Calculated properties

With transition-state theory on r2SCAN+rVV10, we obtain for the etch step (*Si)2(*SiH)Si(OH) + HF(g) + H2O(g) → (*Si)(*SiH)SiF(OH) + *SiH + H2O(g) (HF breaking the Si-Si back bond, with H2O as the proton's relay) on OH/H-terminated Si(100)-(2×1), one OH and one H per dimer, with the OH groups all on one side of the row (1.18 nm² cell) (remark: this method missed its lab check on barriers; a higher saddle may lie on the way) a log10 of the rate constant (s⁻¹) from the adsorbed state at 25 °C of -18.2, a log10 of the rate constant (s⁻¹) from the adsorbed state at 250 °C of -5.1 and a log10 of the rate constant (s⁻¹) from the adsorbed state at 600 °C of 1.9.
Calculations on Me2AlCl on bare Pd(111) (coverage 0.95 per nm², intact) with rev-vdW-DF2 (remark: the same calculation in r2SCAN+rVV10 missed its lab check; partly dissociated, with a bond stretched by over 18%; counts from the monomer, though the vapour can be largely dimers) yield an adsorption energy, defined as E(adsorbate/surface) − E(surface) − E(free adsorbate) of -1.90 eV.
Calculations on the gas-phase dissociative electron attachment e⁻ + SiF(NMe2)2 → SiF(NMe2) + NMe2⁻ with B2GP-PLYP-D3(BJ)//ωB97X-D3(BJ) (remark: not checked against measurements) yield a minimum energy thermochemically required for the reaction at 0 K of 1.45 eV.
With HSE06 on r2SCAN geometries, we obtain for a Ga atom (bonded to 4 O; 2.50 Å from the defect) at an O vacancy holding one H (charge -1; as H on metal; the missing O was bonded to 1 In, 1 Ga and 1 Zn; nearest metals Zn at 2.0 Å, In at 2.1 Å, Ga at 2.2 Å, Ga at 2.6 Å and Ga at 2.9 Å) in amorphous InGaZnO4 (a-InGaZnO4) (remark: such values missed their lab check; a learned potential made the glass; it may ionize in a larger cell; metals trap two of the electrons, and in HSE06 such forms are almost never as stable as charge +1) a ⁷¹Ga quadrupolar coupling constant C_Q of -18.0 MHz.
Calculations on the initial uptake of methoxo(methyl)bis(methylcyclopentadienyl)hafnium after the inhibitor (dimethylamino)trimethylsilane (100 Pa; a full layer wherever it stays) on bare W(110) versus amorphous Si3N4 with surface densities of 4.3 nm⁻² NH2 and 4.3 nm⁻² NH (precursor at 10 Pa) with transition-state theory on rev-vdW-DF2//r2SCAN+rVV10 (no better than guessing on published processes) (remark: this method missed its lab check on sticking probabilities; first steps on ideal surfaces, not a film's selectivity; one patch of a glass that a learned potential made; the slab has a lower form; this approach missed its lab check on selectivity; uptake on W(110) is rough) yield a log10 of the ratio of the uptake rate on W(110) to that on Si3N4 at 150 °C of -2.0, a log10 of the ratio of the uptake rate on W(110) to that on Si3N4 at 250 °C of -1.5 and a log10 of the ratio of the uptake rate on W(110) to that on Si3N4 at 350 °C of -1.2.
Calculations on the gas-phase dissociative electron attachment e⁻ + BiCl2 → BiCl⁻ + Cl with CCSD(T)//ωB97X-D3(BJ) (remark: not checked against measurements) yield a minimum energy thermochemically required for the reaction at 0 K of 0.99 eV.
Calculations on the reaction O-Mo(NtBu)2(NMe2)* → O-Mo(NtBu)(NMe2)(NH)* + Me2C=CH2 (alkene elimination; following O-H* + Mo(NtBu)2(NMe2)2 → O-Mo(NtBu)2(NMe2)* + HNMe2; the grafted Mo is bonded to one O of the surface) on α-cristobalite SiO2(101) with 4.9 single silanols per nm² (1.63 nm² cell) with HSE06-D3(BJ)//r2SCAN+rVV10 (remark: not checked against measurements) yield a reaction energy with products at infinite separation of 2.32 eV, a best-site reaction energy, products separated of 1.35 eV, a reaction energy to the adsorbed products, before desorption of 1.72 eV and a desorption energy of the gas-phase product of 0.59 eV.
With rev-vdW-DF2, we obtain for CF4/Ru(0001) (remark: this method missed its lab check) an energy of adsorption (negative = exothermic) of -0.15 eV and a formation energy w.r.t. HF(g) + CH4(g) + H2(g) of 2.37 eV.